Computed values

Task: estimate the r²SCAN result for FePdP (P-62m).
Answer: maximum atomic magnetic moment μ<sub>max</sub> 2.17 Bohr magnetons, saturation magnetization 0.00 T, absolute value of the spin polarization at E<sub>F</sub> 0.00 % and ferromagnetic stabilization energy relative to the lowest competing magnetic order -82 meV per magnetic atom

Task: estimate the r²SCAN result for Cu<sub>27</sub>Pb<sub>2</sub>Sn<sub>24</sub>Sb<sub>4</sub>(001) (C2/m).
Answer: r²SCAN adsorption energy of H 0.19 eV

Task: estimate the r2SCAN0 result for CaTeF<sub>6</sub> (R3m).
Answer: calculated E<sub>g</sub> 7.6 eV

Task: estimate the r2SCAN+rVV10 result for magnesium tin nitride (Fd-3m).
Answer: bulk modulus 182 GPa

Q: What does r2SCAN+rVV10 give for the (010) surface of Ti2GeSe (Pmma)?
A: The γ<sub>surf</sub> is 1.6 J/m2.

Task: estimate the RPBE result for the (001) surface of Li5Hf13N16 (P2/m) (slab: large).
Answer: RPBE adsorption energy of CO -0.34 eV

Q: What does r²SCAN give for Ru<sub>3</sub>Si (Pnma)?
A: The ΔE<sub>f</sub> is -0.2 eV atom⁻¹.

Task: estimate the r2SCAN+rVV10 result for Li<sub>2</sub>IrGa<sub>6</sub>As<sub>7</sub> (C2).
Answer: average volume per atom 20 Å3/atom

Task: estimate the r2SCAN+rVV10 result for the (101) surface of orthorhombic CsPbBr3 (Pnma).
Answer: γ<sub>surf</sub> 0.2 J/m2

Task: estimate the HSE06 result for Sr<sub>3</sub>Cd<sub>2</sub>As<sub>2</sub>Se<sub>2</sub> (Pnnm).
Answer: calculated E<sub>g</sub> 1.8 eV

Q: What does r2SCAN+rVV10 give for KAlSi<sub>3</sub>CS<sub>6</sub> (R3m)?
A: The calculated minimum direct band gap is 2.16 eV.

Q: What does r²SCAN give for Pt<sub>5</sub>Hg<sub>4</sub>Bi<sub>4</sub> (R-3m)?
A: The ΔE<sub>f</sub> is -0.1 eV atom⁻¹.

Task: estimate the r²SCAN result for La<sub>7</sub>Mg<sub>5</sub>Hf<sub>3</sub>TaO<sub>24</sub>(110) (P1).
Answer: γ<sub>surf</sub> 1.4 J/m2

Task: estimate the r2SCANh result for AgInSeS (I2<sub>1</sub>2<sub>1</sub>2<sub>1</sub>).
Answer: calculated E<sub>g</sub> 1.2 eV

Task: estimate the r²SCAN result for the (110) surface of CaLaAlO4 (I4mm).
Answer: ionization potential 5.7 eV

Task: estimate the r2SCAN+U result for LiBeVO<sub>4</sub> (I-4).
Answer: density ρ 2.82 g/cc and formation energy with respect to competing phases 12 meV/atom

Task: estimate the HSE06 without dispersion (on r2SCAN+D4's structures) result for Hf2Te11 (C2/m) (scheme: MBD-FI, parts: layers).
Answer: exfoliation energy per unit area from dispersion-uncorrected HSE06 0.1 meV/Å²

Q: What does r2SCAN+U+rVV10 give for AlV2F12 (P21)?
A: The ΔE<sub>f</sub> is -3.1 eV atom⁻¹.

Q: What does r²SCAN give for Fe<sub>7</sub>NiAuB<sub>8</sub> (Pmmn) (remark: the magnetic order is undecided)?
A: The maximum atomic magnetic moment μ<sub>max</sub> is 2.10 Bohr magnetons, the saturation magnetization is 0.72 T, the absolute value of the spin polarization at E<sub>F</sub> is 24 % and the ferromagnetic stabilization energy relative to the lowest competing magnetic order is 0.0 meV per magnetic atom.

Task: estimate the r²SCAN result for Li31Zr16N31 (Cm).
Answer: bulk modulus 137 GPa

Q: What does rev-vdW-DF2 give for Tl<sub>2</sub>SrO<sub>2</sub> (R-3m)?
A: The ΔE<sub>f</sub> is -1.6 eV atom⁻¹.

Task: estimate the r²SCAN result for ordered W<sub>1.5</sub>Mo<sub>1.5</sub>Al (R32).
Answer: calculated E<sub>g</sub> 0.0 eV

Task: estimate the r²SCAN result for Ba<sub>15</sub>GdMgSc<sub>15</sub>O<sub>40</sub> (P1) (remark: the magnetic order is undecided).
Answer: maximum atomic magnetic moment μ<sub>max</sub> 6.86 Bohr magnetons, saturation magnetization 0.07 T and ferromagnetic stabilization energy relative to the lowest competing magnetic order 0.0 meV per magnetic atom

Q: What does r²SCAN give for SD-Li<sub>2</sub>PO<sub>2</sub>N?
A: The density ρ is 2.65 g/cc, the formation energy with respect to competing phases is -7 meV/atom and the cohesive energy E<sub>c</sub> is 4.89 eV atom⁻¹.

Q: What does HSE06 give for Ac<sub>3</sub>Si<sub>6</sub>N<sub>11</sub> (P4bm)?
A: The calculated minimum direct band gap is 4.62 eV and the calculated band gap in the presence of spin-orbit coupling is 4.57 eV.

Task: estimate the r²SCAN result for MgVPt6 (Fm-3m).
Answer: density ρ 17.36 g/cc, formation energy with respect to competing phases 11 meV/atom, cohesive energy E<sub>c</sub> 5.66 eV atom⁻¹ and N(E<sub>F</sub>) 0.86 per eV per atom

Task: estimate the r2SCAN+rVV10 result for B<sub>4</sub>AsP<sub>3</sub>(331) (P-43m) (remark: may be polar).
Answer: γ<sub>surf</sub> 2.4 J/m2

Q: What does r²SCAN give for Sc<sub>7</sub>C<sub>2</sub>O<sub>6</sub> (Fm-3m)?
A: The net magnetization is 0.0 μB per atom.

Q: What does r²SCAN give for Tm2Fe2Br (P63/mmc)?
A: The crystal elongation from the Wulff construction is 1, the ECS flatness is 2.83, the proportion of the equilibrium particle surface occupied by the dominant facet type is 56 %, the area-averaged γ of the equilibrium crystal shape (ECS) is 0.71 J/m2, the energy of formation for a particle 5 nanometres in size is -0.439 eV atom⁻¹ and the Wulff crystal sphericity is 0.78.

Task: estimate the r²SCAN result for Hf<sub>4</sub>Zr<sub>2</sub>TlPbB<sub>10</sub> (P3m1).
Answer: bulk modulus 157 GPa

Task: estimate the r2SCAN, from the Fermi surface result for LaAl2 (P6/mmm).
Answer: average plasma frequency 3.76 eV

Q: What does r²SCAN give for BaMg4Si2 (P42/mnm)?
A: The density ρ is 2.90 g/cc, the formation energy with respect to competing phases is 54 meV/atom, the cohesive energy E<sub>c</sub> is 2.85 eV atom⁻¹ and the N(E<sub>F</sub>) is 0.35 per eV per atom.